Calculated properties

gaseous [Ca(NH2)2]2; PBE0-D3(BJ); smallest Ca-N interatomic distance, central atom to ligand: 2.193 angstrom; longest center-to-ligand Ca-N distance: 2.506 angstrom; intrinsic atomic orbital charge on the central Ca: 1.75 e; Bader charge of the central Ca atom: 1.58 e; M–M distance, where M is the central atom: 3.047 angstrom